Simulation summary

When Ta2NbWCu2 in Cmmm is calculated with DFT-HSE06, the density of states N(E) averaged over approximately E<sub>F</sub> ± 0.2 eV is 0.442 states/eV per atom.

We ran mBEEF on MoVFeAl in P4mm (remark: doubtful) and found that its density of states N(E) averaged over approximately E<sub>F</sub> ± 0.2 eV is 0.632 states/eV per atom, its mean Fermi speed is 2.511 10⁵ m/s, its spin polarisation in the vicinity of the Fermi level is 4.02 % and its largest local magnetic moment (spin contribution) is 2.164 μB.

When Cu6AlGa in P-6m2 is calculated with r2SCAN+SOC, the density of states N(E) averaged over approximately E<sub>F</sub> ± 0.2 eV is 0.296 states/eV per atom.

When Nb<sub>3</sub>Si<sub>2</sub> in P4/mbm is calculated with DFT (LDA), the density of states N(E) averaged over approximately E<sub>F</sub> ± 0.2 eV is 0.670 states/eV per atom.